When post-perovskite calcium stannate is calculated with r2SCAN's bands and phonons, by Fröhlich's formula, the dimensionless Fröhlich carrier–phonon coupling (greater of α_e and α_h, r²SCAN phonons) is 5.5.
When AlGeO3 (space group P-31m) is calculated with r2SCAN's bands and phonons, by Fröhlich's formula, the dimensionless Fröhlich carrier–phonon coupling (greater of α_e and α_h, r²SCAN phonons) is 2.1.